DFT results

## CsFeC$_{2}$O$_{6}$ in No. 148
r2SCAN + spin-orbit coupling results
magnetic anisotropy constant: 0.024 MJ/m³
magnetic anisotropy energy: 0.022 meV per magnetic atom

## CrInCu$_{2}$O$_{4}$ in No. 164
r2SCAN+U results
mean Bader charge (Cu): 0.59 e
mean Bader charge (In): 1.95 e
mean Bader charge (Cr): 1.86 e
mean Bader charge (O): -1.25 e

## GaBeCuSe$_{3}$ in No. 8
DFT (r2SCAN) results
quadrupole coupling size (Be): 0.174 MHz
highest NQR line (Be): 0.099 MHz
field gradient Vzz (Ga): -3.18 ×10²¹ V/m²
field gradient's asymmetry (Ga): 0.74
quadrupole coupling size (Ga): 13.1 MHz
highest NQR line (Ga): 7.15 MHz

## SrMg2InGa in I4mm
DFT (r2SCAN) results
permittivity at 633 nm (ε1): -12
permittivity at 633 nm (ε2): 23

## ZnCl$_{2}$·3H$_{2}$O in No. 2
r2SCAN+rVV10 results
energy above hull: 0.0 meV/atom
cohesive energy: 3.40 eV/atom
density: 2.24 g/cm³

## CH$_{2}$ClI in No. 33
r2SCAN + spin-orbit coupling results
valence spin splitting: 35 meV
valence spin splitting coefficient α: 0.29 eV Å
conduction spin splitting: 20 meV
conduction spin splitting coefficient α: 0.29 eV Å

## Pd6Au5Bi in Immm
hybrid DFT (HSE06) results
computed band gap: 0.0 eV

## SrTi(AsO$_{4}$)$_{2}$ in P$\bar{3}$
DFT (r2SCAN) results
electron effective mass: 3.10 m_e

## ScBiBa$_{2}$O$_{5}$ in No. 36
hybrid DFT (HSE06) results
computed band gap: 3.1 eV

## C$_{10}$H$_{15}$ClN$_{4}$O$_{4}$ in No. 4
r2SCAN+rVV10 results
formation energy: -0.2 eV/atom

## CH$_{2}$N$_{4}$ in No. 1
r2SCAN+rVV10 results
volume: 10 Å³/atom

## IrFe$_{2}$Cl$_{8}$ in No. 8
r2SCAN+U+rVV10 results
largest spin moment within a sphere: 3.82 μB

## Bi$_{25}$O$_{38}$ in No. 1
DFT (r2SCAN) results
formation energy: -1.2 eV/atom

## Zn3AsICl2 in Pm, no. 6
hybrid DFT (HSE06) results
computed band gap: 2.3 eV

## TiW3 in P4/mmm
DFT (r2SCAN) results
elastic constant (C11): 354 GPa
elastic constant (C12): 209 GPa
elastic constant (C13): 212 GPa
elastic constant (C33): 372 GPa
elastic constant (C44): 67.4 GPa
elastic constant (C66): 95.9 GPa

## Ba$_{6}$P$_{3}$S in No. 14
r2SCAN+rVV10 results
states at the Fermi level: 0.30 per eV per atom